Computed values

At the optB88-vdW//rev-vdW-DF2 level, the elementary step CH3C(CH2)O* + * → CH3C(CH)O* + H* on Mo(110) (remark: not checked against measurements) shows a reaction energy (each species adsorbed separately) of -0.38 eV.
According to optB88-vdW//r²SCAN+rVV10, the reaction [CH3O3S]* + HfCl4 → Cl* + [CH3O3S]HfCl3* at a full inhibitor layer of methanesulfonic acid (bound by MeSO3H → CH3SO3* + ½ H2; 5.7 per nm²) on clean Ru(0001) surface (1.57 nm² cell) (remark: not checked against measurements) has a reaction energy (from the separated reactants to the adsorbed products) of -1.15 eV.
At the ωB97M-V//r²SCAN+rVV10 level, the reaction [C2H3O2]* + Zr(NMe2)4 → NMe2* + [C2H3O2]Zr(NMe2)3 (Zr(NMe2)4 = tetrakis(dimethylamido)zirconium) at a full inhibitor layer of acetic acid (bound by AcOH + OH* → C2H3O2* + H2O; 3.4 per nm²) on amorphous SiO2 with 4.1 OH per nm² (1.45 nm² cell) (remark: not checked against measurements; one patch of a glass that a learned potential made; the slab has a lower form) shows a reaction energy (from the separated reactants to the adsorbed products) of -1.74 eV and a reaction energy (from the separated reactants to the separated products) of -0.65 eV.
At the rev-vdW-DF2 level, the elementary step CHC(CF)O* + * → CHC(C)O* + F* on Cu(111) (remark: not checked against measurements) shows a reaction energy (each species adsorbed separately) of 0.05 eV.